Calculated properties

[Sc(NH3)(H2O)7]³⁺(aq), square antiprismatic, singlet by B3LYP-D4/C-PCM with 12 explicit outer waters -> mean length of the Sc–ammine bonds 2.341 Å, mean Sc–O(water) bond distance 2.255 Å, number of H-bonds donated to outer-shell waters 11, nHB accepted from outer-shell waters 2